Relaxed structures from a DFT study of Mo on Si's site at the Si core of the basal 90° Shockley partial in SiC (P63mc)

They can include metastable forms and reference structures, such as a clean host or a free molecule. Learned potentials proposed many of the starting structures, and made any amorphous part.

The defect in the dipole's cell (C448MoSi447, charge -1, net moment 1 μB), relaxed in r2SCAN:
896
Lattice="19.5304 -20.1947 -1.4829 17.7455 20.1947 1.5496 0 0 12.3107" pbc="T T T"
C 7.012 -2.981 -0.082
Si 5.334 -2.254 -0.097
C 19.106 -17.969 -0.01
Si 20.903 -17.345 -0.019
C 20.987 -15.45 0.001
C 15.694 -15.421 0.014
Si 17.465 -14.8 0.011
Si 22.778 -14.826 0.003
C 17.502 -12.906 0.024
C 22.817 -12.92 0.024
Si 15.738 -12.274 0.027
Si 21.043 -12.285 0.025
Si 26.39 -12.311 0.045
C 10.429 -10.419 0.029
C 15.737 -10.395 0.039
C 21.053 -10.39 0.039
C 26.4 -10.394 0.048
Si 13.963 -9.78 0.039
Si 19.272 -9.758 0.041
Si 24.62 -9.744 0.044
C 8.648 -7.954 0.006
Si 10.42 -7.359 0.039
C 31.811 -5.316 0.041
Si 6.935 -4.855 -0.031
Si 28.181 -4.564 0.047
C 33.729 -2.806 0.021
C 28.172 -2.566 0.039
Si 31.951 -2.146 0.023
C 13.941 -7.9 0.052
C 19.249 -7.862 0.055
C 24.616 -7.828 0.052
C 29.972 -7.821 0.053
Si 15.695 -7.258 0.058
Si 21.021 -7.228 0.055
Si 26.4 -7.171 0.054
C 10.411 -5.509 0.061
C 15.643 -5.375 0.077
C 20.965 -5.338 0.067
C 26.384 -5.25 0.058
Si 12.138 -4.82 0.081
Si 17.391 -4.726 0.076
Si 22.736 -4.689 0.066
C 12.082 -2.934 0.126
C 17.274 -2.834 0.092
C 22.612 -2.798 0.074
Si 15.479 -2.218 0.109
Si 20.787 -2.184 0.08
Si 26.192 -2.065 0.071
C 15.25 -0.333 0.135
C 20.555 -0.302 0.085
C 25.734 -0.235 0.111
Si 18.759 0.323 0.095
Si 23.989 0.366 0.089
Si 10.319 -2.409 0.154
Si 13.425 0.279 0.187
C 9.896 -0.575 0.45
C 8.309 -0.559 1.102
Si 7.89 -2.393 1.443
C 2.935 -0.318 1.427
Si 4.761 0.293 1.375
C 4.941 2.184 1.438
Si 6.779 2.768 1.442
Si 18.25 -17.331 1.534
C 23.66 -15.47 1.537
C 18.334 -15.439 1.546
Si 20.113 -14.811 1.544
Si 7.767 -7.353 1.539
C 7.779 -5.497 1.522
C 4.439 -2.876 1.454
Si 2.715 -2.214 1.462
C 34.882 -0.289 1.535
Si 36.684 0.334 1.53
C 6.822 4.677 1.496
Si 10.429 10.443 1.544
C 15.8 12.31 1.536
C 21.1 12.282 1.536
Si 17.585 12.932 1.533
Si 22.872 12.884 1.537
Si 12.241 12.978 1.535
C 17.646 14.825 1.516
C 22.909 14.762 1.515
Si 14.096 15.49 1.519
Si 19.436 15.452 1.509
C 19.557 17.349 1.481
Si 17.812 17.996 1.49
Si 14.837 -14.774 1.556
C 14.861 -12.89 1.565
C 20.154 -12.911 1.561
C 25.49 -12.944 1.577
Si 13.092 -12.273 1.566
Si 18.385 -12.281 1.565
Si 23.714 -12.292 1.568
C 13.089 -10.405 1.575
C 18.389 -10.392 1.578
C 23.726 -10.388 1.58
Si 11.313 -9.809 1.571
Si 16.614 -9.763 1.58
Si 21.942 -9.752 1.58
Si 27.291 -9.743 1.59
C 11.301 -7.946 1.578
C 16.587 -7.874 1.595
C 21.927 -7.85 1.592
C 27.296 -7.816 1.592
Si 13.053 -7.299 1.593
Si 18.351 -7.241 1.596
Si 23.706 -7.206 1.593
Si 29.078 -7.164 1.591
C 13.018 -5.425 1.616
C 18.293 -5.354 1.611
C 23.662 -5.311 1.602
C 29.091 -5.229 1.587
Si 9.542 -4.919 1.602
Si 14.751 -4.752 1.621
Si 20.052 -4.711 1.609
Si 30.926 -4.657 1.581
Si 25.443 -4.642 1.602
C 14.649 -2.859 1.648
C 19.929 -2.82 1.62
C 25.341 -2.752 1.611
C 31 -2.762 1.571
Si 18.123 -2.2 1.63
Si 34.668 -2.183 1.555
Si 23.478 -2.15 1.615
Si 29.196 -2.065 1.617
C 17.91 -0.315 1.64
C 23.176 -0.279 1.628
Si 21.398 0.337 1.626
Si 31.401 0.4 1.559
Si 26.631 0.505 1.598
C 10.509 2.085 1.646
C 15.934 2.203 1.635
C 21.24 2.23 1.61
C 31.589 2.284 1.561
C 26.425 2.379 1.602
Si 12.303 2.77 1.64
Si 17.698 2.837 1.618
Si 22.984 2.873 1.605
Si 33.361 2.884 1.556
Si 28.157 2.998 1.59
C 12.236 4.673 1.598
C 17.612 4.727 1.595
C 22.919 4.759 1.588
C 28.182 4.86 1.575
Si 8.627 5.289 1.56
Si 14.02 5.332 1.594
Si 19.379 5.364 1.589
Si 24.667 5.421 1.584
Si 29.949 5.446 1.571
C 8.637 7.221 1.554
C 13.991 7.24 1.573
C 19.338 7.258 1.573
C 24.643 7.296 1.574
C 29.955 7.318 1.576
Si 12.204 7.867 1.567
Si 17.559 7.879 1.571
Si 22.871 7.889 1.571
Si 28.18 7.915 1.575
C 12.206 9.78 1.551
C 17.55 9.771 1.555
C 22.857 9.763 1.56
Si 15.777 10.408 1.551
Si 21.09 10.394 1.554
Si 26.398 10.375 1.567
C 9.557 -3.089 1.664
Si 12.866 -2.26 1.673
C 29.621 -0.24 1.719
Si 16.102 0.309 1.663
C 12.575 -0.377 1.755
Si 10.704 0.185 1.888
Si 7.492 0.207 2.751
C 5.621 -0.36 2.884
Si 6.935 -4.854 3.047
C 7.012 -2.981 2.995
Si 5.334 -2.254 2.98
Si 2.076 0.321 2.976
C 7.686 2.105 2.97
C 2.245 2.214 2.997
Si 4.057 2.827 2.986
Si 5.932 5.334 3.036
Si 22.071 15.421 3.045
C 16.897 17.364 3.033
C 19.112 -17.968 3.069
Si 20.906 -17.344 3.06
C 15.698 -15.42 3.091
C 20.988 -15.45 3.079
Si 17.467 -14.799 3.089
Si 22.779 -14.825 3.081
C 17.503 -12.905 3.101
C 22.817 -12.92 3.102
Si 15.739 -12.274 3.105
Si 21.043 -12.284 3.103
Si 26.39 -12.311 3.122
C 10.429 -10.416 3.107
C 15.737 -10.394 3.117
C 21.053 -10.39 3.117
C 26.4 -10.394 3.126
Si 13.963 -9.779 3.117
Si 19.273 -9.758 3.119
Si 24.619 -9.744 3.122
C 8.647 -7.953 3.084
C 13.94 -7.9 3.13
C 19.249 -7.862 3.132
C 24.615 -7.83 3.13
C 29.973 -7.822 3.131
Si 10.42 -7.359 3.117
Si 15.695 -7.258 3.136
Si 21.022 -7.228 3.133
Si 26.399 -7.173 3.132
C 10.411 -5.509 3.139
C 20.966 -5.338 3.145
C 26.382 -5.257 3.137
C 31.816 -5.318 3.119
Si 22.736 -4.689 3.144
Si 28.176 -4.57 3.134
C 33.743 -2.812 3.1
C 28.162 -2.608 3.136
Si 26.21 -2.063 3.147
Si 31.974 -2.144 3.102
C 32.266 -0.261 3.078
Si 34.049 0.35 3.08
C 34.215 2.242 3.089
C 23.861 2.255 3.142
C 29.021 2.407 3.121
Si 9.544 2.693 3.137
Si 20.354 2.85 3.148
Si 30.769 2.946 3.106
Si 25.572 2.952 3.141
C 9.528 4.628 3.116
C 14.934 4.711 3.138
C 20.273 4.738 3.13
C 25.547 4.825 3.123
C 30.82 4.823 3.108
Si 11.32 5.298 3.128
Si 16.709 5.353 3.131
Si 22.032 5.378 3.126
Si 27.302 5.461 3.114
C 11.31 7.222 3.107
C 16.67 7.252 3.112
C 21.995 7.266 3.112
C 27.295 7.326 3.113
Si 9.531 7.869 3.093
Si 14.885 7.874 3.109
Si 20.221 7.881 3.11
Si 25.52 7.907 3.112
C 9.537 9.791 3.082
C 14.882 9.773 3.093
C 20.207 9.766 3.095
C 25.511 9.77 3.106
Si 13.105 10.419 3.088
Si 18.439 10.403 3.091
Si 23.738 10.382 3.097
C 13.127 12.329 3.075
C 18.458 12.299 3.074
C 23.739 12.257 3.08
Si 14.92 12.946 3.072
Si 20.235 12.917 3.071
C 14.977 14.842 3.058
C 20.29 14.807 3.051
Si 16.778 15.467 3.052
C 15.643 -5.374 3.155
Si 12.138 -4.82 3.159
Si 17.391 -4.726 3.154
C 12.082 -2.934 3.203
C 17.273 -2.834 3.17
C 22.614 -2.799 3.154
Si 10.319 -2.409 3.232
Si 15.479 -2.218 3.187
Si 20.79 -2.185 3.159
C 15.25 -0.333 3.213
C 20.56 -0.303 3.168
C 25.821 -0.227 3.161
Si 18.762 0.322 3.176
Si 24.041 0.359 3.154
Si 28.808 0.543 3.216
C 13.242 2.171 3.191
C 18.599 2.216 3.159
Si 15.017 2.818 3.17
Si 13.425 0.279 3.265
C 9.896 -0.575 3.528
C 8.309 -0.559 4.18
C 4.439 -2.876 4.531
Si 7.89 -2.393 4.521
Si 2.715 -2.214 4.54
C 2.933 -0.318 4.506
Si 4.76 0.293 4.452
C 4.94 2.184 4.516
Si 6.779 2.769 4.519
C 18.013 19.892 4.547
Si 18.253 -17.331 4.613
C 23.66 -15.47 4.615
C 18.335 -15.438 4.624
Si 14.837 -14.774 4.631
Si 20.114 -14.81 4.622
C 14.861 -12.89 4.642
C 20.154 -12.911 4.639
Si 13.093 -12.272 4.644
Si 18.385 -12.281 4.642
Si 23.714 -12.292 4.646
Si 11.313 -9.809 4.649
Si 7.767 -7.353 4.617
C 7.779 -5.496 4.6
C 31.014 -2.762 4.646
Si 34.677 -2.184 4.633
C 34.901 -0.291 4.617
C 29.725 -0.197 4.647
Si 36.694 0.334 4.609
Si 31.458 0.385 4.63
C 31.606 2.28 4.636
Si 33.37 2.885 4.633
C 6.821 4.677 4.573
Si 8.627 5.289 4.637
Si 29.951 5.453 4.647
C 8.637 7.221 4.631
Si 12.204 7.866 4.644
Si 17.559 7.879 4.649
Si 22.87 7.89 4.649
C 12.206 9.779 4.628
C 17.55 9.771 4.633
C 22.856 9.764 4.637
Si 10.43 10.442 4.621
Si 15.777 10.408 4.629
Si 21.089 10.395 4.631
Si 26.397 10.377 4.644
C 15.801 12.31 4.613
C 21.1 12.282 4.614
Si 17.585 12.932 4.61
Si 22.872 12.885 4.614
Si 12.243 12.977 4.612
C 17.646 14.824 4.593
C 22.909 14.762 4.592
Si 14.101 15.487 4.597
Si 19.436 15.451 4.586
C 19.558 17.349 4.558
Si 17.813 17.996 4.566
C 25.49 -12.944 4.654
C 13.089 -10.404 4.653
C 18.389 -10.392 4.656
C 23.726 -10.388 4.658
Si 16.614 -9.764 4.658
Si 21.943 -9.752 4.658
Si 27.292 -9.743 4.668
C 11.301 -7.946 4.657
C 16.587 -7.874 4.673
C 21.927 -7.85 4.67
C 27.297 -7.817 4.67
Si 13.053 -7.299 4.671
Si 18.351 -7.241 4.674
Si 23.707 -7.205 4.671
Si 29.081 -7.166 4.67
C 13.018 -5.425 4.694
C 18.293 -5.354 4.689
C 23.664 -5.309 4.679
C 29.096 -5.237 4.665
Si 9.542 -4.919 4.679
Si 14.751 -4.752 4.698
Si 20.052 -4.712 4.687
Si 30.929 -4.657 4.658
Si 25.445 -4.638 4.679
C 9.557 -3.088 4.742
C 14.649 -2.859 4.725
C 19.929 -2.821 4.698
C 25.347 -2.745 4.688
Si 18.123 -2.201 4.708
Si 23.489 -2.15 4.691
Si 29.225 -2.031 4.655
C 17.912 -0.316 4.718
C 23.214 -0.278 4.701
Si 16.102 0.309 4.741
Si 21.42 0.338 4.7
Si 26.708 0.524 4.703
C 10.508 2.085 4.723
C 15.934 2.202 4.712
C 21.245 2.229 4.687
C 26.438 2.388 4.674
Si 12.302 2.77 4.718
Si 17.699 2.837 4.696
Si 22.989 2.869 4.68
Si 28.169 3.03 4.652
C 12.236 4.673 4.676
C 17.613 4.727 4.673
C 22.92 4.758 4.665
C 28.181 4.881 4.651
Si 14.02 5.332 4.672
Si 19.379 5.364 4.667
Si 24.667 5.423 4.66
C 13.991 7.24 4.651
C 19.339 7.258 4.651
C 24.643 7.298 4.652
C 29.957 7.324 4.654
Si 28.18 7.919 4.653
Si 12.866 -2.26 4.751
C 12.574 -0.377 4.832
Si 10.704 0.185 4.966
Si 7.492 0.207 5.828
C 5.62 -0.36 5.962
C 7.686 2.105 6.048
C 19.11 -17.969 6.15
Si 20.905 -17.345 6.139
Si 6.935 -4.854 6.125
C 7.012 -2.981 6.073
Si 5.334 -2.254 6.058
Si 2.076 0.321 6.056
Si 28.841 0.547 6.092
C 2.245 2.214 6.076
Si 4.058 2.827 6.064
Si 5.932 5.334 6.114
Si 20.234 12.917 6.149
C 14.979 14.839 6.137
C 20.29 14.807 6.129
Si 22.071 15.421 6.123
Si 16.781 15.465 6.13
C 16.903 17.362 6.111
C 15.695 -15.422 6.167
C 20.988 -15.45 6.157
Si 17.466 -14.8 6.166
Si 22.779 -14.825 6.159
C 17.502 -12.906 6.179
C 22.817 -12.92 6.18
Si 15.738 -12.275 6.183
Si 21.043 -12.285 6.181
Si 26.39 -12.311 6.2
C 10.429 -10.416 6.186
C 15.737 -10.395 6.195
C 21.053 -10.39 6.194
C 26.4 -10.395 6.203
Si 13.963 -9.78 6.195
Si 19.273 -9.758 6.197
Si 24.62 -9.744 6.199
C 8.647 -7.954 6.162
C 13.94 -7.9 6.208
C 19.25 -7.862 6.21
C 24.616 -7.829 6.208
C 29.975 -7.825 6.209
Si 10.42 -7.359 6.195
Si 15.695 -7.258 6.214
Si 21.022 -7.228 6.211
Si 26.4 -7.171 6.209
C 10.411 -5.509 6.217
C 15.642 -5.375 6.233
C 20.966 -5.338 6.222
C 26.384 -5.253 6.213
C 31.817 -5.319 6.198
Si 12.138 -4.82 6.237
Si 17.39 -4.727 6.231
Si 22.736 -4.688 6.22
Si 28.182 -4.565 6.2
C 17.273 -2.835 6.247
C 22.616 -2.797 6.229
C 33.75 -2.816 6.177
C 28.177 -2.599 6.188
Si 20.792 -2.185 6.235
Si 26.219 -2.058 6.224
Si 31.984 -2.145 6.177
C 20.571 -0.303 6.241
C 32.299 -0.265 6.158
Si 34.066 0.349 6.162
Si 24.056 0.36 6.242
C 18.601 2.215 6.236
C 34.221 2.242 6.168
C 23.865 2.256 6.219
C 29.023 2.415 6.175
Si 9.544 2.693 6.215
Si 15.017 2.818 6.247
Si 20.356 2.849 6.224
Si 30.774 2.946 6.173
Si 25.575 2.953 6.207
C 9.528 4.628 6.194
C 14.934 4.711 6.216
C 20.274 4.737 6.207
C 25.546 4.826 6.199
C 30.821 4.824 6.182
Si 11.32 5.298 6.206
Si 16.709 5.353 6.209
Si 22.032 5.377 6.202
Si 27.299 5.468 6.188
C 11.311 7.221 6.185
C 16.671 7.252 6.19
C 21.995 7.266 6.19
C 27.293 7.331 6.191
Si 9.531 7.868 6.171
Si 14.885 7.873 6.187
Si 20.221 7.881 6.187
Si 25.519 7.909 6.189
C 9.537 9.79 6.16
C 14.882 9.773 6.171
C 20.207 9.766 6.173
C 25.51 9.772 6.183
Si 13.105 10.418 6.166
Si 18.439 10.403 6.169
Si 23.738 10.383 6.174
C 13.128 12.328 6.153
C 18.458 12.299 6.152
C 23.739 12.258 6.158
Si 14.921 12.945 6.15
C 12.082 -2.934 6.281
Si 10.319 -2.409 6.309
Si 15.479 -2.219 6.264
C 15.249 -0.333 6.29
C 25.84 -0.22 6.259
Si 13.425 0.279 6.343
Si 18.767 0.322 6.25
C 13.242 2.171 6.268
C 9.895 -0.575 6.606
C 8.309 -0.559 7.258
Si 4.76 0.293 7.531
C 4.439 -2.876 7.61
Si 7.89 -2.393 7.598
Si 2.715 -2.214 7.618
C 2.934 -0.318 7.585
C 29.695 -0.2 7.593
C 4.94 2.184 7.594
Si 6.779 2.769 7.597
C 19.558 17.349 7.637
Si 17.814 17.996 7.646
C 18.013 19.892 7.631
Si 18.247 -17.332 7.691
C 23.66 -15.47 7.693
C 18.332 -15.44 7.702
Si 14.833 -14.778 7.708
Si 20.112 -14.811 7.7
C 14.859 -12.893 7.719
C 20.154 -12.912 7.716
C 25.49 -12.944 7.732
Si 13.091 -12.274 7.722
Si 18.384 -12.282 7.72
Si 23.714 -12.293 7.723
C 13.088 -10.406 7.731
C 18.389 -10.393 7.733
C 23.726 -10.388 7.735
Si 11.313 -9.81 7.727
Si 16.614 -9.764 7.736
Si 21.943 -9.752 7.736
Si 27.292 -9.743 7.745
C 11.301 -7.947 7.734
C 21.927 -7.85 7.747
C 27.296 -7.817 7.747
Si 7.767 -7.354 7.694
Si 13.053 -7.299 7.749
Si 23.706 -7.206 7.748
Si 29.08 -7.167 7.745
C 7.779 -5.497 7.678
C 29.095 -5.237 7.738
Si 30.928 -4.657 7.734
C 31.01 -2.761 7.72
Si 34.675 -2.184 7.713
Si 29.22 -2.039 7.697
C 34.895 -0.291 7.707
Si 36.691 0.334 7.694
Si 31.442 0.383 7.672
C 31.599 2.277 7.706
C 26.429 2.391 7.749
Si 33.366 2.883 7.707
Si 28.164 3.027 7.705
C 6.822 4.677 7.651
C 22.92 4.758 7.742
C 28.179 4.877 7.72
Si 8.627 5.289 7.715
Si 14.02 5.332 7.75
Si 19.38 5.364 7.744
Si 24.667 5.423 7.736
Si 29.949 5.451 7.72
C 8.637 7.221 7.709
C 13.992 7.24 7.729
C 19.339 7.258 7.728
C 24.643 7.298 7.729
C 29.956 7.323 7.73
Si 12.204 7.866 7.722
Si 17.559 7.879 7.726
Si 22.87 7.89 7.726
Si 28.179 7.918 7.731
C 12.207 9.779 7.706
C 17.551 9.771 7.711
C 22.856 9.764 7.715
Si 10.43 10.441 7.699
Si 15.777 10.408 7.707
Si 21.089 10.395 7.709
Si 26.397 10.377 7.722
C 15.801 12.309 7.692
C 21.1 12.282 7.692
Si 17.585 12.931 7.689
Si 22.872 12.885 7.692
Si 12.243 12.976 7.69
C 17.646 14.824 7.672
C 22.909 14.762 7.67
Si 14.103 15.485 7.675
Si 19.436 15.451 7.664
C 16.587 -7.874 7.75
Si 18.351 -7.241 7.752
C 13.018 -5.425 7.771
C 18.293 -5.355 7.766
C 23.663 -5.31 7.756
Si 9.542 -4.919 7.757
Si 14.751 -4.752 7.776
Si 20.052 -4.712 7.764
Si 25.444 -4.639 7.754
C 9.557 -3.088 7.82
C 14.649 -2.859 7.803
C 19.929 -2.821 7.773
C 25.346 -2.745 7.763
Si 12.866 -2.26 7.829
Si 18.123 -2.201 7.784
Si 23.486 -2.151 7.767
C 17.911 -0.316 7.792
C 23.212 -0.277 7.782
Si 16.102 0.309 7.817
Si 21.417 0.338 7.778
Si 26.654 0.531 7.84
C 10.508 2.085 7.801
C 15.934 2.202 7.789
C 21.244 2.23 7.764
Si 12.302 2.77 7.795
Si 17.699 2.837 7.773
Si 22.988 2.871 7.755
C 12.236 4.673 7.753
C 17.613 4.727 7.75
C 12.574 -0.377 7.91
Si 10.704 0.185 8.043
Si 7.492 0.207 8.906
C 5.621 -0.36 9.04
Si 28.807 0.538 9.016
Si 5.334 -2.254 9.136
Si 2.076 0.321 9.136
C 7.686 2.105 9.126
Si 4.057 2.827 9.142
C 19.105 -17.969 9.226
Si 20.902 -17.345 9.216
C 20.986 -15.451 9.235
C 15.691 -15.422 9.245
Si 17.464 -14.801 9.243
Si 22.778 -14.826 9.236
C 8.648 -7.955 9.239
Si 6.935 -4.855 9.202
C 7.012 -2.981 9.151
C 28.156 -2.615 9.243
C 32.238 -0.258 9.24
Si 34.036 0.35 9.243
C 2.245 2.213 9.155
C 34.21 2.241 9.246
C 29.003 2.391 9.231
Si 30.76 2.94 9.24
Si 5.932 5.334 9.192
Si 9.531 7.868 9.248
C 9.537 9.79 9.238
C 14.882 9.773 9.249
Si 13.105 10.418 9.244
Si 18.439 10.403 9.247
C 13.128 12.329 9.232
C 18.458 12.299 9.23
C 23.739 12.257 9.235
Si 14.92 12.946 9.229
Si 20.235 12.917 9.227
C 14.979 14.84 9.216
C 20.29 14.807 9.207
Si 22.071 15.421 9.201
Si 16.78 15.466 9.209
C 16.902 17.363 9.191
C 17.501 -12.907 9.257
C 22.817 -12.92 9.258
Si 15.737 -12.276 9.26
Si 21.043 -12.285 9.258
Si 26.39 -12.311 9.278
C 10.429 -10.419 9.263
C 15.737 -10.395 9.272
C 21.053 -10.39 9.272
C 26.399 -10.395 9.281
Si 13.963 -9.78 9.273
Si 19.273 -9.759 9.274
Si 24.619 -9.745 9.277
C 13.94 -7.901 9.286
C 19.249 -7.863 9.288
C 24.614 -7.83 9.285
C 29.973 -7.822 9.287
Si 10.42 -7.36 9.272
Si 15.695 -7.259 9.291
Si 21.022 -7.228 9.288
Si 26.398 -7.174 9.286
C 10.411 -5.509 9.294
C 15.642 -5.375 9.31
C 20.966 -5.338 9.3
C 26.38 -5.259 9.29
C 31.814 -5.317 9.276
Si 12.138 -4.82 9.314
Si 17.391 -4.726 9.309
Si 22.736 -4.689 9.297
Si 28.174 -4.574 9.269
C 17.273 -2.834 9.324
C 22.614 -2.799 9.305
C 33.738 -2.809 9.255
Si 15.479 -2.218 9.342
Si 20.789 -2.185 9.311
Si 26.211 -2.067 9.301
Si 31.965 -2.144 9.255
C 20.559 -0.303 9.314
Si 18.761 0.322 9.325
Si 24.034 0.366 9.33
C 13.242 2.171 9.345
C 18.599 2.216 9.313
C 23.859 2.259 9.298
Si 9.544 2.693 9.293
Si 15.017 2.818 9.325
Si 20.354 2.85 9.301
Si 25.567 2.959 9.285
C 9.528 4.627 9.272
C 14.934 4.711 9.293
C 20.273 4.738 9.285
C 25.545 4.828 9.277
C 30.813 4.816 9.256
Si 11.32 5.298 9.284
Si 16.709 5.353 9.286
Si 22.032 5.378 9.279
Si 27.302 5.458 9.265
C 11.311 7.221 9.263
C 16.671 7.252 9.268
C 21.995 7.266 9.267
C 27.295 7.323 9.27
Si 14.885 7.873 9.265
Si 20.221 7.881 9.265
Si 25.52 7.906 9.268
C 20.207 9.766 9.251
C 25.511 9.77 9.261
Si 23.738 10.382 9.252
C 12.082 -2.934 9.359
Si 10.319 -2.409 9.387
C 15.249 -0.333 9.367
C 25.819 -0.22 9.363
Si 13.425 0.279 9.42
C 9.896 -0.575 9.683
C 8.309 -0.559 10.335
C 29.557 -0.232 10.558
Si 4.761 0.293 10.608
C 4.439 -2.877 10.687
Si 7.89 -2.393 10.676
Si 2.715 -2.214 10.696
Si 29.184 -2.067 10.747
C 2.936 -0.318 10.662
C 4.941 2.184 10.671
Si 6.779 2.768 10.675
C 6.822 4.677 10.729
C 22.909 14.762 10.748
Si 19.436 15.451 10.742
C 19.557 17.349 10.715
Si 17.813 17.996 10.725
C 18.013 19.892 10.712
Si 18.242 -17.333 10.767
C 23.659 -15.47 10.77
C 18.33 -15.441 10.779
Si 14.837 -14.774 10.788
Si 20.111 -14.812 10.777
C 14.86 -12.891 10.798
C 20.153 -12.912 10.794
C 25.49 -12.944 10.81
Si 13.091 -12.276 10.799
Si 18.384 -12.282 10.797
Si 23.713 -12.293 10.801
C 13.088 -10.407 10.808
C 18.389 -10.393 10.811
C 23.726 -10.388 10.813
Si 11.313 -9.81 10.804
Si 16.614 -9.764 10.813
Si 21.942 -9.753 10.813
Si 27.291 -9.743 10.823
C 11.302 -7.947 10.812
C 16.587 -7.874 10.828
C 21.927 -7.85 10.825
C 27.296 -7.816 10.825
Si 7.767 -7.354 10.772
Si 13.053 -7.299 10.826
Si 18.351 -7.241 10.829
Si 23.706 -7.206 10.825
Si 29.078 -7.164 10.824
C 7.78 -5.497 10.755
C 13.018 -5.425 10.849
C 18.293 -5.354 10.844
C 23.662 -5.31 10.834
C 29.09 -5.229 10.817
Si 9.542 -4.919 10.835
Si 20.052 -4.711 10.841
Si 30.923 -4.655 10.812
Si 25.443 -4.642 10.831
C 30.992 -2.756 10.797
C 25.342 -2.75 10.839
Si 23.476 -2.151 10.845
Si 34.666 -2.183 10.79
C 34.878 -0.289 10.781
Si 36.682 0.334 10.77
Si 31.373 0.405 10.761
C 21.24 2.23 10.842
C 31.58 2.285 10.783
C 26.418 2.38 10.824
Si 22.983 2.874 10.835
Si 33.357 2.883 10.783
Si 28.155 2.986 10.786
C 12.236 4.673 10.831
C 17.612 4.727 10.828
C 22.919 4.76 10.82
C 28.181 4.851 10.798
Si 8.627 5.289 10.793
Si 14.02 5.332 10.827
Si 19.379 5.364 10.821
Si 24.667 5.422 10.816
Si 29.947 5.442 10.799
C 8.637 7.221 10.787
C 13.991 7.24 10.806
C 19.339 7.258 10.806
C 24.643 7.296 10.808
C 29.954 7.316 10.808
Si 12.204 7.866 10.8
Si 17.559 7.879 10.804
Si 22.87 7.889 10.805
Si 28.18 7.914 10.809
C 12.206 9.779 10.784
C 17.55 9.771 10.788
C 22.857 9.764 10.793
Si 10.429 10.442 10.777
Si 15.777 10.408 10.785
Si 21.09 10.394 10.787
Si 26.398 10.375 10.8
C 15.801 12.31 10.77
C 21.1 12.282 10.769
Si 17.585 12.932 10.767
Si 22.872 12.884 10.77
Si 12.242 12.978 10.769
C 17.646 14.824 10.75
Si 14.099 15.488 10.752
Si 14.751 -4.752 10.854
C 9.557 -3.089 10.897
C 14.649 -2.859 10.88
C 19.928 -2.82 10.851
Si 12.866 -2.26 10.906
Si 18.122 -2.2 10.862
C 17.91 -0.315 10.87
C 23.178 -0.279 10.853
Si 16.101 0.309 10.895
Si 21.397 0.337 10.852
Si 26.59 0.508 10.946
C 10.509 2.085 10.878
C 15.934 2.203 10.867
Si 12.303 2.77 10.873
Si 17.698 2.837 10.85
C 12.575 -0.377 10.987
Si 10.704 0.185 11.121
Si 7.493 0.207 11.984
C 5.622 -0.36 12.117
Si 2.075 0.321 12.211
C 7.686 2.105 12.203
C 2.244 2.213 12.231
Si 4.057 2.827 12.219
C 32.203 -0.257 12.31
Mo 28.821 0.415 12.314
Si 34.018 0.35 12.314
C 34.202 2.241 12.322
C 29.013 2.428 12.34
Si 30.774 2.95 12.332
C 9.528 4.628 12.349
C 30.82 4.824 12.339
Si 5.932 5.334 12.269
Si 27.306 5.448 12.345
C 11.31 7.222 12.34
C 16.671 7.252 12.345
C 21.995 7.266 12.345
C 27.297 7.316 12.346
Si 9.531 7.868 12.326
Si 14.885 7.874 12.343
Si 20.221 7.881 12.343
Si 25.522 7.904 12.345
C 9.537 9.791 12.315
C 14.882 9.773 12.326
C 20.207 9.766 12.328
C 25.512 9.768 12.339
Si 13.105 10.419 12.321
Si 18.439 10.403 12.324
Si 23.739 10.381 12.33
C 13.127 12.329 12.309
C 18.458 12.299 12.308
C 23.74 12.256 12.313
Si 14.92 12.947 12.307
Si 20.235 12.917 12.305
C 14.976 14.843 12.293
C 20.29 14.806 12.285
Si 22.071 15.421 12.279
Si 16.778 15.467 12.286
C 16.896 17.364 12.268
C 13.242 2.171 12.423
C 18.598 2.216 12.391
C 23.854 2.26 12.376
Si 9.544 2.693 12.37
Si 15.017 2.818 12.403
Si 20.353 2.85 12.381
Si 25.569 2.953 12.371
C 14.934 4.711 12.371
C 20.273 4.738 12.363
C 25.546 4.822 12.356
Si 11.32 5.298 12.361
Si 16.709 5.353 12.364
Si 22.031 5.378 12.358
C 18.012 19.892 13.784
